Simulation summary

When the 16-formula-unit anatase TiO2 cell containing 1 substitutional Bi_Ti and 1 interstitial H_i (lowest-energy configuration found, zero stress, space group Pm, axes of the ideal anatase cell with a ≤ b) is calculated with PBEsol on r2SCAN+rVV10 geometries (remark: not checked against measurements), the mean Born effective charge of O along a is -3.18 e, the mean Born effective charge of O along b is -3.08 e, the mean Born effective charge of O along c is -2.76 e, the mean Born effective charge of H along a is 0.68 e, the mean Born effective charge of H along b is 0.43 e and the mean Born effective charge of H along c is 0.36 e.
When perovskite CaTiO3 with 4 K for Ca and 4 Nb for Ti per 8 formula units (one quasirandom arrangement, vanishing stress tensor, sp. gr. P1, pseudocubic directions labeled so that a ≤ b ≤ c) is calculated with PBEsol on r2SCAN+rVV10 geometries (remark: not checked against measurements), the mean Born effective charge of O along a is -3.18 e, the mean Born effective charge of O along b is -3.10 e and the mean Born effective charge of O along c is -2.84 e.
We ran PBEsol on r2SCAN+rVV10 geometries on RP-phase Ca4Zr3O10 ((001) film coherently strained by -2% in plane, P21/c, undistorted RP cell frame with a ≤ b) (remark: not checked against measurements; the Ruddlesden-Popper cell can't hold tilts that may lower it) and found that its mean Born effective charge of O along a is -2.70 e, its mean Born effective charge of O along b is -2.70 e and its mean Born effective charge of O along c is -2.59 e.
We ran PBEsol on r2SCAN+rVV10 geometries on perovskite BaTiO3 with 4 K for Ba and 4 Nb for Ti per 8 formula units (disorder modeled by one SQS, zero external stress, Cc space group, a ≤ b ≤ c in pseudocubic notation) (remark: not checked against measurements) and found that its mean Born effective charge of O along a is -3.08 e, its mean Born effective charge of O along b is -3.05 e and its mean Born effective charge of O along c is -3.05 e.
We ran PBEsol on r2SCAN+rVV10 geometries on perovskite SrZrO3 with 1 Al and 1 Nb both substituting for Zr per 8 formula units (lowest-energy config. found, stress = 0, SG P-1, pseudocubic a ≤ b ≤ c) (remark: not checked against measurements) and found that its mean Born effective charge of O along a is -2.78 e, its mean Born effective charge of O along b is -2.77 e and its mean Born effective charge of O along c is -2.76 e.
When Ruddlesden-Popper Ca5Zr4O13 (stress-free, space group Cmc21, the ideal Ruddlesden-Popper cell's axes a ≤ b) is calculated with PBEsol on r2SCAN+rVV10 geometries (remark: not checked against measurements), the mean Born effective charge of O along a is -2.71 e, the mean Born effective charge of O along b is -2.70 e and the mean Born effective charge of O along c is -2.61 e.